First-principles data

1. BaY2Mo4O16 (space group C2/c): DFT (r2SCAN) average Bader volume of Ba 24.7 Å^3, average Bader volume of Y 12.1 Å^3, average Bader volume of Mo 9.7 Å^3, average Bader volume of O 14.4 Å^3